PBEsol ΔSCF on r2SCAN geometries predicts that substitutional Zr on the Al site in aluminum nitride (AlN) (charge +1, atom: Al with 4 N at 1.88 to 1.96 Å, 4.9 Å from the defect) (remark: such values missed their lab check, which had only other elements) has an Al 2p core-level shift relative to the perfect crystal of 0.57 eV.